* LaCdIn2Al4 (P4/mmm), +1.5% uniaxial strain along [110]: mBEEF DOS within ~0.2 eV of EF 0.337 states/eV per atom, E_strain 0.669 meV per atom, axial stress under uniaxial loading (tensile positive) 0.658 GPa
* Sn2BiNbO6 (R3), +3% uniaxial deformation along [11-20]: DFT-LDA calculated energy band gap 1.8 eV